{"formula": "Hf₃ZrC₂N₂", "sg": "No. 12", "case": "neutral vacant hafnium site (Va_Hf) (next to 2 C and 4 N), 32-atom cell", "xc": "GGA-PBEsol", "density of states within about 0.4 eV of the Fermi energy [states/eV per atom]": 0.173}
{"formula": "SrMg₂Zn₂Ge₂", "sg": "No. 166", "case": "substitutional antimony impurity at the germanium site (Sb_Ge), 1 in 8", "xc": "GGA-PBEsol", "cell parameter a [angstrom]": 4.466, "unit-cell parameter c [angstrom]": 25.20, "⟨dNN⟩ (dopant site, 10-fold coordination) [angstrom]": 3.107, "relative change in volume per atom [%]": 2.790}